{"compound": "CO2 on the (10-15) surface of ruthenium", "method": "detailed balance with unit sticking on rev-vdW-DF2", "remark": "this method missed its lab check on binding energies", "log10 k_des(200 °C) in s⁻¹": 3.8, "log10 k_des(300 °C) in s⁻¹": 6.0, "log10 k_des(400 °C) in s⁻¹": 7.5}